Calculated properties

At the r2SCAN+rVV10 level, MoMnIrGe [Imm2] (remark: doubtful) shows a DOS near EF (about ±0.4 eV) of 0.323 states/eV per atom, a spin polarization near the Fermi level of 68.28 % and a highest spin magnetic moment among all atomic sites of 3.226 μB.
According to r²SCAN, LaLuScCd3 [I4/mmm, #139] (on the lattice of LaLuScAg3) has a DOS near EF (about ±0.4 eV) of 0.849 states/eV per atom.